DFT results

Formula & Space group & Case & lab value & Method & Remark & Result \\
\hline
Ga$_{9}$NAs$_{8}$ & P31m & (10$\bar{1}$0) plane strained biaxially by +0.8% & - & r2SCAN+rVV10 & - & strain energy 1.316 meV per atom; average in-plane stress (tensile positive) 1.308 GPa \\
L12 Fe$_{3}$Ge & - & uniaxial strain ε = -2% along [111] & unstrained Fe3Ge (cubic, Pm-3m): saturation moment per atom = 1.65 μB & hybrid DFT (HSE06) & - & net magnetization 2.13 μ_B/atom \\
ZrPd6In & P4/mmm & - & - & DFT (PBEsol) & - & V/N 15.6 A^3/atom \\
ordered Ba$_{0.5}$Sr$_{0.5}$CuSi & P$\bar{3}$m1 & - & - & r2SCAN+SOC & - & formation enthalpy -0.34 eV/atom \\
NiAs-type SnCu & P63/mmc & +1.2% biaxial strain in the (10-10) plane & - & hybrid DFT (HSE06) & doubtful: the k-mesh, or the interpolation on it, may be too coarse & electronic DOS in a window of about ±0.2 eV centered on the Fermi energy 0.277 states/eV per atom; average Fermi velocity 13.04 10⁵ m/s \\
Sc$_{2}$PbTiO$_{6}$ & R3 & (0001) plane strained biaxially by +1.2% & - & DFT (PBEsol) & - & frequency of the lowest Γ-point optical mode (negative values denote imaginary frequencies) 74.87 cm⁻¹; direction-averaged optical dielectric constant 6.196; n$_{∞}$ (orientational average) 2.489; refractive index difference n$_{e}$ − n$_{o}$ -0.100 \\
CaLaMg$_{4}$ & Immm & - & - & DFT (r2SCAN) & without LO-TO splitting & highest phonon wavenumber at q = 0 (without LO–TO splitting) 238 cm⁻¹ \\
NbPd$_{2}$Al$_{3}$ & P4/mmm & - & - & DFT (PBEsol) & - & C$_{33}$ 184.2 GPa; C$_{44}$ 102.2 GPa; polarization-averaged intraband plasma energy 4.912 eV; in-plane Drude plasma frequency 4.736 eV; bare c-axis plasma frequency ω$_{p}$,c 5.246 eV; direction-averaged ρλ 13.85 10⁻¹⁶ Ω m² \\